DFT results

According to HSE06 on r²SCAN+rVV10 geometries, monoclinic (P21/c) ZrO2 (clamped to the polar phase's (011) plane at 0% biaxial strain, in its own lowest orientation) (remark: not checked against measurements) has a highest filled level relative to the polar Pca21 film's (aligned at the anions) of -0.12 eV and a lowest empty level relative to the polar Pca21 film's (aligned at the anions) of -0.12 eV.